DFT results

| Formula | Symmetry | Case | Functional | Remark | Surface energy [J/m²] | expt. |
|---|---|---|---|---|---|---|
| Ge₃C | P3m1, #156 | (112̄0) slab, thickness t = 7.3 Å | PET-MAD-S 1.6 (machine-learned potential) | - | 0.59 | - |
| ordered Hf₀.₅Zr₀.₅O₂ | P2₁, #4 | (100) slab, thickness t = 5.0 Å | PET-OMat-S (machine-learned potential) | - | 1.47 | - |
| Li2GaAlO4 | C2/m | (010) surface, 5.7 Å film | PBE+D3(BJ) | doubtful: it includes the strain energy of another functional's geometry | 2.05 | - |
| SnPbS₂ | P4/mmm, #123 | (110) slab, thickness t = 11.8 Å | DFT-PBEsol | - | 0.16 | - |
| stishovite (SiO2) | P42/mnm | (100) surface, 12.6 Å film | DFT-r2SCAN | - | 1.38 | SiO2 (phase not stated): mean surface energy = 0.287 J/m² |
| MoP₂ | C2/m, #12 | (100) slab, thickness t = 3.7 Å | PET-OMAD-S (machine-learned potential) | - | 1.62 | - |
| Ga₃AsSb₂ | I4̄m2, #119 | (100) slab, thickness t = 6.3 Å | PET-OMat-S+D3(BJ) (machine-learned potential) | - | 0.71 | - |
| Hf₄CN | Cmmm, #65 | (010) slab, thickness t = 3.8 Å | DFT-PBE | - | 2.10 | - |
| Ru2PtNi | C2/m | (010) surface, 8.1 Å film | SevenNet-l3i5 (machine-learned potential) | - | 2.07 | - |
| NbP2 | C2/m | (100) surface, 3.9 Å film | DFT-r2SCAN | - | 2.13 | - |
| Pd2GeSi | Pmn21 | (100) surface, 3.5 Å film | DFT-PBEsol | - | 1.36 | - |
| Pb₄S₂SeTe | C2/m, #12 | (100) slab, thickness t = 21.1 Å | DFT-PBE | doubtful: it includes the strain energy of another functional's geometry | 0.36 | - |
| MoIr | R3̄m, #166 | (101̄0) slab, thickness t = 5.5 Å | DFT-PBEsol | - | 3.06 | - |
| HfZr2N3 | C2/m | (010) surface, 4.8 Å film | DFT-r2SCAN | doubtful: it includes the strain energy of another functional's geometry | 3.03 | - |
| ordered Zr₀.₅Ti₀.₅Si | Pmc2₁, #26 | (010) slab, thickness t = 15.4 Å | DFT (LDA) | doubtful: it includes the strain energy of another functional's geometry | 2.76 | - |
| Th2Cu | I4/mcm | (101) surface, 8.9 Å film | r2SCAN+D3(BJ) | doubtful: it includes the strain energy of another functional's geometry | 1.54 | - |
| rutile GeO₂ | P4₂/mnm, #136 | (001) slab, thickness t = 8.7 Å | DFT-PBEsol | - | 2.21 | - |
| Ti2Ag | I4/mmm | (110) surface, 16.1 Å film | LDA (VWN) | doubtful: it includes the strain energy of another functional's geometry | 2.20 | - |
| TiCrP | P6̄2m, #189 | (101̄0) slab, thickness t = 16.6 Å | PET-OMat-S (machine-learned potential) | - | 2.36 | - |
| PtSn₄ | Ccce, #68 | (001) slab, thickness t = 9.8 Å | DFT-r2SCAN | doubtful: it includes the strain energy of another functional's geometry | 0.65 | - |
| Li₂TaSbO₆ | R3̄, #148 | (112̄0) slab, thickness t = 10.4 Å | DFT-PBE | - | 1.23 | - |
| YSc2InN4 | I-4m2 | (100) surface, 6.9 Å film | DFT-r2SCAN | - | 1.11 | - |
| zinc blende CdTe | - | (110) slab, thickness t = 9.2 Å | PBEsol+D3 | - | 0.41 | - |
| orthorhombic MnP | - | (001) slab, thickness t = 11.7 Å | DFT (LDA) | doubtful: it includes the strain energy of another functional's geometry | 2.73 | - |
| fcc Al | - | (110) slab, thickness t = 4.3 Å | DFT-PBEsol | - | 1.14 | Al (Fm-3m): mean surface energy = 1.14 J/m² (at 23-32% of melting temperature, possibly oxidized surface, void annealing) |
| L10 AuCu | - | (110) slab, thickness t = 4.0 Å | PET-MAD-S 1.6 (machine-learned potential) | - | 1.29 | - |
| Ga₂InP₂As | Imm2, #44 | (010) slab, thickness t = 18.0 Å | PET-OMAD-S (machine-learned potential) | - | 0.82 | - |
| MgSiO₃ | C2/m, #12 | (100) slab, thickness t = 12.3 Å | DFT (LDA) | doubtful: it includes the strain energy of another functional's geometry | 0.49 | - |
| TiPtSi2 | Pmn21 | (010) surface, 11.3 Å film | DFT-PBE | - | 1.49 | - |
| Zn5S3Se2 | C2 | (100) surface, 13.0 Å film | DFT-PBEsol | - | 0.90 | - |
| ordered Ga₀.₅Al₀.₅P | R3m, #160 | (112̄0) slab, thickness t = 5.8 Å | PET-OMAD-S (machine-learned potential) | - | 0.99 | - |
| LaScO₃ | P6₃/mmc, #194 | (101̄0) slab, thickness t = 9.7 Å | DFT-PBEsol | - | 0.73 | - |